Calculations on WPt5 (P-62m, #189) with r2SCAN meta-GGA yield a cell volume per atom of 15.3 Å³/atom.

With r2SCAN meta-GGA, we obtain for ZrZnIn (P6_3/mmc, #194) a cell volume per atom of 19.4 Å³/atom.

Calculations on double perovskite LiBa2ReO6 (Fm-3m) with SCAN yield a cell volume per atom of 13.3 Å³/atom.

With r²SCAN+D3(BJ), we obtain for B2ClBr5 (Pm) (at 8 GPa) a cell volume per atom of 21.1 Å³/atom.

With DFT (PBEsol), we obtain for Rb2CsRhF6 (Fm-3m, #225) a cell volume per atom of 20.4 Å³/atom.

Calculations on Ga2AlN3 (P3m1, #156) (P = 5 GPa) with DFT (PBEsol) yield a cell volume per atom of 10.8 Å³/atom.

Calculations on PbZnS2 (Pmn2_1, #31) (P = 4 GPa) with r²SCAN+rVV10 yield a cell volume per atom of 21.0 Å³/atom.

Calculations on Pb3CdS2Se2 (R-3m, #166) with HSE06 hybrid DFT yield a cell volume per atom of 26.2 Å³/atom.